DFT results

crystal & space group & case & method & remark & result \\
\hline
MgHg$_2$S$_3$ & Imm2, orthorhombic & (110) face, terminated by a half-occupied layer of Mg over S & r²SCAN+rVV10 & - & occupied surface-state energy relative to the VBM 0.27 eV; directionally averaged tensile surface stress -0.1 N/m \\
KPr(SO4)2 & P-1 & (001) surface, ending in O over SO and O & r²SCAN & 4f levels left out & occupied surface-state energy relative to the VBM 0.67 eV; directionally averaged tensile surface stress 0.1 N/m \\
BaSeO$_4$ & Pnma, orthorhombic & (100) face, terminated by O over Ba & r²SCAN & - & occupied surface-state energy relative to the VBM 0.27 eV; directionally averaged tensile surface stress 0.2 N/m \\
CoF$_3$ & C2/c, monoclinic & (31$\bar{1}$) face, terminated by 2 F over F & r²SCAN+U & - & occupied surface-state energy relative to the VBM 0.59 eV; directionally averaged tensile surface stress -0.1 N/m \\
Cd(NH$_3$)$_2$B$_6$O$_{10}$N$_2$H$_6$ & Fdd2, orthorhombic & (100) face, terminated by O (out of CdN$_2$O$_2$) over B (out of NH$_3$BO), O, B, a half-occupied layer of H, a half-occupied layer of O, a half-occupied layer of H, NH$_3$O (out of NH$_3$BO), HB, CdN$_2$O (out of CdN$_2$O$_2$) and HB & r²SCAN+rVV10 & - & occupied surface-state energy relative to the VBM 1.39 eV; directionally averaged tensile surface stress 0.2 N/m \\
NaCdVO4 & Cmcm & (110) surface, ending in half a plane of Cd over O & r²SCAN & - & occupied surface-state energy relative to the VBM 0.23 eV; directionally averaged tensile surface stress -0.4 N/m \\
BaSi7N10 & Pc & (010) surface, ending in N over Ba, 2 Si and 2 N & r²SCAN & - & occupied surface-state energy relative to the VBM 0.62 eV; unoccupied surface-state depth (E$_c$ − E$_{ss}$) 1.18 eV; directionally averaged tensile surface stress 0.1 N/m \\
Zr(C2O4)(OH)2 & C2/c & (10-1) surface, ending in O over H & r²SCAN & - & occupied surface-state energy relative to the VBM 0.18 eV; directionally averaged tensile surface stress 0.3 N/m \\